DFT results

Compound & System & Method & Result \\
\hline
gaseous MgBr & name: magnesium monobromide & ωB97M-V//ωB97X-D3(BJ) & proportion of Mg 3s character in the vertically ionised molecular orbital 73 %; proportion of Br 4p character in the vertically ionised molecular orbital 16 %; hole-orbital weight outside the occupied free-atom shells (vertical ionization) 9 %; RMS radius of the vertically ionized orbital 2.0 Å \\
gaseous Mg(EtCp) & name: (ethylcyclopentadienyl)magnesium & ωB97M-V//ωB97X-D3(BJ) & proportion of Mg 3s character in the vertically ionised molecular orbital 88 %; hole-orbital weight outside the occupied free-atom shells (vertical ionization) 7 %; RMS radius of the vertically ionized orbital 1.9 Å \\